[DFT (r2SCAN)] orthorhombic Sr2Al6O11 in Pnnm, no. 58: shear modulus = 71 GPa, Young's modulus = 178 GPa
[DFT (r2SCAN)] orthorhombic Cd2GeAs4 in Pnma, no. 62: shear modulus = 22 GPa, Young's modulus = 58 GPa
[r²SCAN+rVV10] tetragonal yttrium tetraboride in P4/mbm, no. 127: shear modulus = 151 GPa, Young's modulus = 355 GPa [experimental value: Young's modulus 350 GPa]
[r²SCAN+rVV10] trigonal calcium digermanide in P-3m1, no. 164: shear modulus = 35 GPa, Young's modulus = 87 GPa